Computed values

rSCAN run on CePt (Pm3̄m, #221) finished: net spin moment = 0.50 μ_B/atom